Calculated properties

Within RPBE-D3//r2SCAN+rVV10, SiMe3(NMe2) adsorbed on amorphous SiO2 with 4.1 F per nm² (coverage 0.69 per nm², intact) (remark: not checked against measurements; one small patch, and a learned potential made the glass; the surface is metastable, as it has a lower form) is found to have an adsorption energy (negative if bound) of -0.61 eV.

HNMe2 adsorbed on β-Si3N4(0001) with 6.0 NH2 and 6.0 NH per nm² (adsorbed without dissociation, 0.67/nm²) was studied in RPA@PBEsol//r2SCAN+rVV10 (remark: not checked against measurements), where its adsorption energy (negative if bound) equals -0.27 eV.

Within ωB97M-V//r2SCAN+rVV10, H2S on the fully Si–F terminated Si(111) surface (adsorbed without dissociation, 0.87/nm²) (remark: not checked against measurements; an idealized termination) is found to have an adsorption energy (negative if bound) of -0.18 eV.

CHF3 over fluorinated β-Ga2O3(010) bearing F at 2.9 nm⁻² in terminal and 8.7 nm⁻² in bridging sites (adsorbed without dissociation, 0.73/nm²) was studied in rev-vdW-DF2//r2SCAN+rVV10 (remark: not checked against measurements; the surface is metastable, as it has a lower form), where its adsorption energy (negative if bound) equals -0.46 eV.

Within RPBE//rev-vdW-DF2, CH3CHCH2 on Mo(321) (remark: the same calculation in rev-vdW-DF2 missed its lab check) is found to have an adsorption energy (negative if bound) of -0.85 eV and a formation energy (against CH4(g) and H2(g)) of 2.18 eV.

ZrCl4 adsorbed on the clean α-MoO3(010) surface (adsorbed without dissociation, 0.77/nm²) was studied in r2SCAN+rVV10 (remark: not checked against measurements), where its adsorption energy (negative if bound) equals -0.62 eV.

Within HSE06-D3//r2SCAN+rVV10, pyridine adsorbed on hydroxylated anatase TiO2(001), with 4.7 terminal OH per nm² (adsorbed without dissociation, 0.78/nm²) (remark: not checked against measurements; the real surface's reconstruction is left out) is found to have an adsorption energy (negative if bound) of -1.08 eV.

Co(acac)2 adsorbed on Co/Si-terminated CoSi2(110) (acac: acetylacetonate) was studied in rev-vdW-DF2 (remark: this method missed its lab check), where its adsorption energy (negative if bound) equals -3.08 eV and its formation energy (against Co(s), CH4(g), H2O(g) and H2(g)) equals 8.30 eV.